Calculated properties

We ran PBEsol on an isolated Ta adatom at the A step of stepped Al(111) (square microfacet) (remark: the same calculation in r2SCAN+rVV10 missed its lab check on barriers; a lower site may have been missed; the adatom is metastable, as it's lower once it enters or rearranges the surface; it may sink or react before it hops) and found that its upper-terrace surface diffusion activation energy, hop mechanism is 0.154 eV and its ledge diffusion barrier, hopping at the foot of the step is 0.440 eV.
When a single Zr adatom at a close-packed step of Rh(100) is calculated with RPBE (remark: the same calculation in r2SCAN+rVV10 missed its lab check on barriers), the upper-terrace surface diffusion activation energy, hop mechanism is 0.750 eV, the ledge diffusion barrier, hopping at the foot of the step is 0.537 eV, the downhill hopping barrier across the step, from the upper edge is 1.375 eV, the Ehrlich–Schwoebel barrier for hopping (step-descent saddle energy minus terrace saddle energy) is 0.842 eV, the downhill exchange barrier at the step, from the upper edge is 0.782 eV and the Schwoebel barrier for exchange at the step edge (descent saddle less terrace saddle) is 0.249 eV.